Simulation summary

We ran transition-state theory on HSE06-D3(BJ)//r2SCAN+rVV10 on the reaction O-[C3H9Si]* + GaCl3 → O-GaCl2* + [C3H9Si]Cl at a full inhibitor layer of (dimethylamino)trimethylsilane (bound by SiMe3(NMe2) + H* → SiC3H9* + C2H7N; 2.5 per nm²) on amorphous HfO2 film surface with an areal OH density of 6.7/nm² (1.19 nm² cell, gas at 10 Pa) (remark: not checked against measurements; one patch of a glass that a learned potential made; with estimated vibrations) and found that its log10[k(250 °C)/s⁻¹] for the adsorbed precursor state reacting is -6.9.

When the reaction MoO2Br2 → MoO2Br* + Br* at a full inhibitor layer of (dimethylamino)trimethylsilane (bound by SiMe3(NMe2) → SiC5H14N* + ½ H2; 2.0 per nm²) on clean W(110) surface (1.48 nm² cell, gas at 10 Pa) is calculated with transition-state theory on r2SCAN+rVV10 (remark: not checked against measurements; a higher saddle may lie on the way; with estimated vibrations), the E_a(from adsorbed state, 400 °C) in the Arrhenius rate law is 0.43 eV, the log10 of the prefactor of the reaction from the adsorbed state in s⁻¹ at 400 °C is 13.2, the log10[k(400 °C)/s⁻¹] for the adsorbed precursor state reacting is 10.0, the log10(k_rev/s⁻¹) at 400 °C is 11.9 and the log10 of the one-way (forward) rate per site in s⁻¹ at 400 °C, with no reverse reaction is 4.1.

We ran r2SCAN+rVV10 on HfCl4 adsorbed on a full inhibitor layer of acetone (bound by acetone → C3H5O* + ½ H2; 4.4 per nm²) on clean Ru(0001) surface (1.57 nm² cell) (remark: it binds more strongly between the inhibitors; the inhibitors move aside, over an unknown barrier) and found that its shortest Hf–C distance between the molecule and an inhibitor (Hf in the molecule, C in the inhibitor) is 2.74 Å, its precursor Hf height relative to the top of the undisturbed layer (highest heavy atom) is 0.8 Å and its Bader charge of the adsorbate is -0.09 e.

We ran rev-vdW-DF2//r2SCAN+rVV10 on bis(cyclopentadienyl)ruthenium adsorbed on (0001)-oriented β-Si3N4 surface exposing 6.0 Si-H sites/nm² and 6.0 NH sites/nm² (1.50 nm² cell) (remark: not checked against measurements) and found that its energy of molecular adsorption, with negative values meaning bound is -0.55 eV.

We ran transition-state theory on r2SCAN+rVV10 on the reaction Ru(PhEt)(Et-chd) → C16H21Ru* + H* (by C-H scission; Ru(PhEt)(Et-chd) = (1-ethyl-1,4-cyclohexadiene)(ethylbenzene)ruthenium) on O-covered TiN(111) (1 ML O in the sites the next N layer would occupy), 1/3 of the O carrying H (0.93 nm² cell, gas at 10 Pa) (remark: this method missed its lab check on sticking probabilities; crowded by its periodic images; with estimated vibrations) and found that its log10 of the prefactor of the reaction from the adsorbed state in s⁻¹ at 250 °C is 10.5 and its log10[k(250 °C)/s⁻¹] for the adsorbed precursor state reacting is -21.3.

When the reaction Si-H* + Hf(NEtMe)4 → Si-Hf(NEtMe)3* + HNEtMe (Hf(NEtMe)4 = tetrakis(ethylmethylamido)hafnium) on Si(100)-(2×1) with one Si–NH2 and one Si–H per dimer and all Si–NH2 sites along the same edge of the row (1.18 nm² cell, gas at 10 Pa) is calculated with transition-state theory on optB88-vdW//r2SCAN+rVV10 (remark: r2SCAN+rVV10 missed its lab check on sticking probabilities; a lower path may exist; crowded by its periodic images; with estimated vibrations), the log10 of net reaction events per site per second at 150 °C, disregarding competing reactions is -3.5, the log10 of net reaction events per site per second at 250 °C, disregarding competing reactions is -3.8, the log10 of net reaction events per site per second at 350 °C, disregarding competing reactions is -4.0 and the log10 of net reaction events per site per second at 450 °C, disregarding competing reactions is -4.1.

We ran transition-state theory on optB88-vdW//r2SCAN+rVV10 on the reaction RuCpEt(CO)2 → Ru(C5H5)(CO)2* + Et* (RuCpEt(CO)2 = dicarbonyl(cyclopentadienyl)(ethyl)ruthenium) on bare Co(0001) (0.84 nm² cell, gas at 10 Pa) (remark: r2SCAN+rVV10 missed its lab check on sticking probabilities; a lower path may exist; a structure isn't fully relaxed; with estimated vibrations) and found that its log10[k(250 °C)/s⁻¹] for the adsorbed precursor state reacting is 8.0.

When the reaction CoCp(CO)2 → Co(C5H5)(CO)* + CO (CoCp(CO)2 = dicarbonyl(cyclopentadienyl)cobalt) at a full inhibitor layer of (dimethylamino)trimethylsilane (bound by SiMe3(NMe2) + H* → SiC3H9* + C2H7N; 2.8 per nm²), less one molecule per cell, on amorphous SiO2 film surface with an areal OH density of 4.1/nm² (1.45 nm² cell, gas at 10 Pa) is calculated with transition-state theory on ωB97M-V//r2SCAN+rVV10 (remark: not checked against measurements; its electronic state is in doubt; no saddle was found; one patch of a glass that a learned potential made; the products lie above the transition state; the slab has a lower form; with estimated vibrations), the log10 of net reaction events per site per second at 150 °C, disregarding competing reactions is -10.8, the log10 of net reaction events per site per second at 250 °C, disregarding competing reactions is -8.7 and the log10 of net reaction events per site per second at 350 °C, disregarding competing reactions is -7.2.